First-principles data

Q: What does PET-OMAD-S (machine-learned potential) give for BaSrSn (F-43m)?
A: The longitudinal speed of sound in a polycrystal is 3.104 km/s, the transverse speed of sound in a polycrystal is 1.700 km/s and the elastic Debye temperature is 159.5 K.

Task: estimate the DFT-PBEsol result for ordered Hf0.75Ti0.25Ir (Imm2, #44).
Answer: longitudinal speed of sound in a polycrystal 4.155 km/s, transverse speed of sound in a polycrystal 1.835 km/s and elastic Debye temperature 242.5 K

Task: estimate the DFT-PBEsol result for TaNb3Au (Cmmm).
Answer: longitudinal speed of sound in a polycrystal 4.515 km/s, transverse speed of sound in a polycrystal 1.962 km/s and elastic Debye temperature 254.9 K

Q: What does PET-OMat-S (machine-learned potential) give for Hg1 Rb2 Te1 (Fm-3m, #225)?
A: The longitudinal speed of sound in a polycrystal is 2.139 km/s, the transverse speed of sound in a polycrystal is 1.243 km/s and the elastic Debye temperature is 118.3 K.